Calculations on SrC2-II in C2/c with r2SCAN meta-GGA yield a G_Hill of 16.19 GPa, a modulus of elasticity (Hill average) of 43.69 GPa, a VRH Poisson's ratio of 0.349, a v_L (polycrystal) of 4.672 km/s and a v_t (polycrystal) of 2.249 km/s.
With PET-OMAD-S (machine-learned potential), we obtain for tetragonal Mg2AuCu in P4/mmm a G_Hill of 31.58 GPa, a modulus of elasticity (Hill average) of 83.63 GPa, a C11 of 135.6 GPa, a C12 of 25.93 GPa, a C13 of 74.16 GPa and a C33 of 94.33 GPa.
With r2SCAN meta-GGA, we obtain for monoclinic MgPbSn4S6 in P2/m a G_Hill of 30.79 GPa, a modulus of elasticity (Hill average) of 77.20 GPa, a highest phonon frequency at q = 0 for the cell used in the calculation of 257.5 cm⁻¹, a VRH Poisson's ratio of 0.254, a v_L (polycrystal) of 4.248 km/s and a v_t (polycrystal) of 2.440 km/s.
Calculations on B27 HfB with PET-OMAD-S (machine-learned potential) yield a G_Hill of 133.3 GPa, a modulus of elasticity (Hill average) of 319.5 GPa, a VRH Poisson's ratio of 0.198, a v_L (polycrystal) of 5.351 km/s, a v_t (polycrystal) of 3.284 km/s and a Θ_D (elastic) of 462.4 K.
With SevenNet-0 (machine-learned potential), we obtain for orthorhombic Na2CuBi in Cmcm a G_Hill of 9.34 GPa, a modulus of elasticity (Hill average) of 24.49 GPa, a VRH Poisson's ratio of 0.311, a v_L (polycrystal) of 2.588 km/s, a v_t (polycrystal) of 1.355 km/s and a Θ_D (elastic) of 152.3 K.
With PET-OMAD-S (machine-learned potential), we obtain for monoclinic Cu2AgZn in Pm a G_Hill of 40.82 GPa, a modulus of elasticity (Hill average) of 110.6 GPa, a VRH Poisson's ratio of 0.355, a v_L (polycrystal) of 4.393 km/s, a v_t (polycrystal) of 2.083 km/s and a Θ_D (elastic) of 294.8 K.
With MACE-MPA-0 (machine-learned potential), we obtain for monoclinic Ta5Ti3C4 in Cm (remark: doubtful: the cell is unstable against strain in DFT) a G_Hill of 90.53 GPa, a modulus of elasticity (Hill average) of 238.8 GPa, a VRH Poisson's ratio of 0.319, a v_L (polycrystal) of 5.518 km/s, a v_t (polycrystal) of 2.845 km/s and a Θ_D (elastic) of 397.7 K.
With SevenNet-0 (machine-learned potential), we obtain for MgLaAu2Zn2 in P-3m1 a G_Hill of 14.80 GPa, a modulus of elasticity (Hill average) of 41.48 GPa, a C11 of 114.3 GPa, a C12 of 79.88 GPa, a C13 of 48.63 GPa and a C33 of 78.07 GPa.
Calculations on cubic Ta2WIr in Fm-3m with HSE06 hybrid DFT yield a G_Hill of 133.6 GPa, a modulus of elasticity (Hill average) of 346.3 GPa, a C11 of 458.6 GPa, a C12 of 195.0 GPa, a C44 of 134.8 GPa and a VRH Poisson's ratio of 0.296.
With MACE-MPA-0 (machine-learned potential), we obtain for Ta2Si3C5 in P3m1 a G_Hill of 73.85 GPa, a modulus of elasticity (Hill average) of 194.7 GPa, a C11 of 304.3 GPa, a C12 of 115.6 GPa, a C13 of 120.0 GPa and a C33 of 286.2 GPa.
With PET-OMat-S (machine-learned potential), we obtain for AgNi3AuSn in R3m a G_Hill of 24.79 GPa, a modulus of elasticity (Hill average) of 69.19 GPa, a highest phonon frequency at q = 0 for the cell used in the calculation of 295.9 cm⁻¹, a VRH Poisson's ratio of 0.395, a v_L (polycrystal) of 3.634 km/s and a v_t (polycrystal) of 1.513 km/s.
With DFT (PBEsol), we obtain for schiavinatoite (BNbO4) a G_Hill of 154.7 GPa, a modulus of elasticity (Hill average) of 390.6 GPa, a C11 of 538.0 GPa, a C12 of 38.98 GPa and a C13 of 186.6 GPa.
With vdW-DF3-opt2, we obtain for trigonal MgAg2Te2 in P-3m1 a G_Hill of 20.29 GPa, a modulus of elasticity (Hill average) of 53.95 GPa, a C11 of 72.82 GPa, a C12 of 45.73 GPa and a C13 of 36.03 GPa.
With MACE-MPA-0 (machine-learned potential), we obtain for tetragonal Hf2MoNi in P4/mmm a G_Hill of 55.83 GPa, a modulus of elasticity (Hill average) of 147.4 GPa, a C11 of 244.6 GPa, a C12 of 103.6 GPa, a C13 of 82.54 GPa and a C33 of 209.3 GPa.
With MACE-MPA-0 (machine-learned potential), we obtain for tetragonal IrNiCuAl3 in P4mm a G_Hill of 72.03 GPa, a modulus of elasticity (Hill average) of 190.6 GPa, a C11 of 237.6 GPa, a C12 of 149.2 GPa, a C13 of 152.1 GPa and a C33 of 231.5 GPa.
With MACE-MPA-0 (machine-learned potential), we obtain for orthorhombic LuZr3N4 in Cmmm a G_Hill of 153.7 GPa, a modulus of elasticity (Hill average) of 380.1 GPa, a VRH Poisson's ratio of 0.236, a v_L (polycrystal) of 7.240 km/s, a v_t (polycrystal) of 4.254 km/s and a Θ_D (elastic) of 607.6 K.
Calculations on monoclinic BaSr3Zn4O8 in Pm with rigid-ion Morse (force field) yield a G_Hill of 39.08 GPa, a modulus of elasticity (Hill average) of 102.8 GPa, a highest phonon frequency at q = 0 for the cell used in the calculation of 764.1 cm⁻¹, an E_mix (ref. SrZnO2 and BaZnO2, both Pnma) of 5.400 meV per atom, a VRH Poisson's ratio of 0.315 and a v_L (polycrystal) of 5.029 km/s.
Calculations on monoclinic Hg2Zn4TeSSe4 in C2 with Stillinger-Weber (force field) yield a G_Hill of 25.55 GPa, a modulus of elasticity (Hill average) of 67.66 GPa, a highest phonon frequency at q = 0 for the cell used in the calculation of 410.0 cm⁻¹, an E_mix (ref. HgZn2SSe2 and HgZn2TeSe2, both Imm2) of 4.645 meV per atom, a VRH Poisson's ratio of 0.324 and a v_L (polycrystal) of 3.936 km/s.
Calculations on monoclinic Zn6Te5Se in Cm with Stillinger-Weber (force field) yield a G_Hill of 23.84 GPa, a modulus of elasticity (Hill average) of 63.19 GPa, a highest phonon frequency at q = 0 for the cell used in the calculation of 302.1 cm⁻¹, a VRH Poisson's ratio of 0.325, a v_L (polycrystal) of 4.052 km/s and a v_t (polycrystal) of 2.061 km/s.
Calculations on trigonal Ga6P3As2Sb in P3m1 with DFT (PBEsol) yield a G_Hill of 43.10 GPa, a modulus of elasticity (Hill average) of 107.5 GPa, a C11 of 134.4 GPa, a C12 of 45.39 GPa, a C13 of 30.63 GPa and a C33 of 155.2 GPa.
Calculations on monoclinic Mg2CdZnSe4 in Cm with MACE-MPA-0 (machine-learned potential) yield a G_Hill of 17.45 GPa, a modulus of elasticity (Hill average) of 46.43 GPa, a VRH Poisson's ratio of 0.331, a v_L (polycrystal) of 4.071 km/s, a v_t (polycrystal) of 2.047 km/s and a Θ_D (elastic) of 227.7 K.
Calculations on rhombohedral Pt3In4 in R-3m with MACE-MPA-0 (machine-learned potential) (remark: doubtful: the cell is unstable against strain in DFT) yield a G_Hill of 18.76 GPa, a modulus of elasticity (Hill average) of 53.09 GPa, a C11 of 143.7 GPa, a C12 of 96.23 GPa, a C13 of 78.63 GPa and a C33 of 144.3 GPa.
With Stillinger-Weber (force field), we obtain for CdHgSeTe in P3m1 a G_Hill of 19.75 GPa, a modulus of elasticity (Hill average) of 51.94 GPa, a C11 of 74.54 GPa, a C12 of 34.35 GPa, a C13 of 31.31 GPa and a C33 of 78.43 GPa.
With PET-OMAD-S (machine-learned potential), we obtain for Ag2AlGaS4 in I-4 a G_Hill of 19.37 GPa, a modulus of elasticity (Hill average) of 53.21 GPa, a C11 of 89.56 GPa, a C12 of 65.05 GPa, a C13 of 59.95 GPa and a C33 of 82.50 GPa.
Calculations on orthorhombic Al5P3As2 in Imm2 with GFN1-xTB (tight binding) yield a G_Hill of 34.63 GPa, a modulus of elasticity (Hill average) of 89.01 GPa, a VRH Poisson's ratio of 0.285, a H_V (empirical estimate) of 5.230 GPa, a v_L (polycrystal) of 6.275 km/s and a v_t (polycrystal) of 3.440 km/s.
With PET-OMAD-S (machine-learned potential), we obtain for orthorhombic In3Ga2AlSb6 in C222 a G_Hill of 23.21 GPa, a modulus of elasticity (Hill average) of 59.12 GPa, a VRH Poisson's ratio of 0.273, a H_V (empirical estimate) of 3.505 GPa, a v_L (polycrystal) of 3.699 km/s and a v_t (polycrystal) of 2.066 km/s.
Calculations on monoclinic Au4SnSb in C2/m with PET-OMAD-S (machine-learned potential) yield a G_Hill of 11.20 GPa, a modulus of elasticity (Hill average) of 32.43 GPa, a VRH Poisson's ratio of 0.447, a v_L (polycrystal) of 2.901 km/s, a v_t (polycrystal) of 0.897 km/s and a Θ_D (elastic) of 111.2 K.
Calculations on Ba3PtO4 in I4/mmm with DFT (PBEsol) yield a G_Hill of 34.10 GPa, a modulus of elasticity (Hill average) of 91.18 GPa, a C11 of 211.5 GPa, a C12 of 128.0 GPa and a C13 of 32.04 GPa.
With PET-OMAD-S (machine-learned potential), we obtain for tetragonal Ca4GeS5 in I4 a G_Hill of 37.02 GPa, a modulus of elasticity (Hill average) of 91.31 GPa, a C11 of 125.1 GPa, a C12 of 29.42 GPa, a C13 of 19.41 GPa and a C33 of 126.9 GPa.
Calculations on monoclinic AgMgInSe3 in Cm with PET-OMat-S (machine-learned potential) yield a G_Hill of 13.41 GPa, a modulus of elasticity (Hill average) of 36.45 GPa, a VRH Poisson's ratio of 0.359, a v_L (polycrystal) of 3.593 km/s, a v_t (polycrystal) of 1.684 km/s and a Θ_D (elastic) of 185.2 K.
Calculations on HgBe3S3Se in R3m with PET-OMAD-S (machine-learned potential) yield a G_Hill of 41.07 GPa, a modulus of elasticity (Hill average) of 104.2 GPa, a C11 of 122.6 GPa, a C12 of 41.77 GPa, a C13 of 43.88 GPa and a C33 of 184.2 GPa.
Calculations on NiAs-type MgSe in P63/mmc with r2SCAN meta-GGA yield a G_Hill of 37.76 GPa, a modulus of elasticity (Hill average) of 95.36 GPa, a C11 of 122.0 GPa, a C12 of 47.77 GPa and a C13 of 27.89 GPa.